DFT results

formula, symmetry, system, theory, remark, result
CdAlGaS4, "I-4, tetragonal", "ε_biax = -3% in the (110) plane, all other strains zero", PBEsol, doubtful, smallest first-neighbour distance of gallium 2.280 Å; longest Ga–X distance (X = first-shell neighbor) 2.289 Å
In2Ga4Se3S3, -, freestanding sheet, PBEsol, doubtful, smallest first-neighbour distance of gallium 2.304 Å
In4Ga2As3Sb3, "C2, monoclinic", -, r2SCAN, -, smallest first-neighbour distance of gallium 2.487 Å; longest Ga–X distance (X = first-shell neighbor) 2.666 Å
ordered ZnGa0.5Al1.5O4, "Cm, monoclinic", -, PBE, -, smallest first-neighbour distance of gallium 1.834 Å; longest Ga–X distance (X = first-shell neighbor) 2.070 Å
GaAl2BAs4, "Cm, monoclinic", -, PBE, -, smallest first-neighbour distance of gallium 2.408 Å; longest Ga–X distance (X = first-shell neighbor) 2.540 Å
InGa2Al3N6, "Cm, monoclinic", -, PBE, -, smallest first-neighbour distance of gallium 1.938 Å; longest Ga–X distance (X = first-shell neighbor) 2.045 Å
ordered In0.5Al0.25Ga0.25N, "Cm, monoclinic", -, PBEsol, -, smallest first-neighbour distance of gallium 1.960 Å; longest Ga–X distance (X = first-shell neighbor) 2.012 Å
ScGaO3, "C2/m, monoclinic", -, PBEsol, -, smallest first-neighbour distance of gallium 1.837 Å; longest Ga–X distance (X = first-shell neighbor) 1.866 Å
ordered Ga0.5Al0.5As, "Cm, monoclinic", -, PBEsol, -, smallest first-neighbour distance of gallium 2.464 Å; longest Ga–X distance (X = first-shell neighbor) 2.468 Å
ordered In0.625Ga0.375Se0.625S0.375, "Pm, monoclinic", -, r2SCAN+D3(BJ), -, smallest first-neighbour distance of gallium 2.348 Å; longest Ga–X distance (X = first-shell neighbor) 2.629 Å
ordered In0.5GaAl0.5O3, "Cm, monoclinic", -, PBE, -, smallest first-neighbour distance of gallium 1.830 Å; longest Ga–X distance (X = first-shell neighbor) 2.165 Å
Cr3GaB4, "Pmmm, orthorhombic", +3.6% (001) biaxial strain, PBEsol, doubtful, smallest first-neighbour distance of gallium 2.202 Å; longest Ga–X distance (X = first-shell neighbor) 2.202 Å
ScGaSi2O7, C2, -, PBEsol, -, smallest first-neighbour distance of gallium 1.971 Å; longest Ga–X distance (X = first-shell neighbor) 2.055 Å
LiGaCl4, C2/m, -, PBE+D3(BJ), -, smallest first-neighbour distance of gallium 2.293 Å; longest Ga–X distance (X = first-shell neighbor) 2.458 Å
GaAl, Cm, -, PBEsol, -, smallest first-neighbour distance of gallium 2.829 Å; longest Ga–X distance (X = first-shell neighbor) 3.012 Å
GaAl6P7, "Cm, monoclinic", -, r2SCAN, -, smallest first-neighbour distance of gallium 2.369 Å; longest Ga–X distance (X = first-shell neighbor) 2.370 Å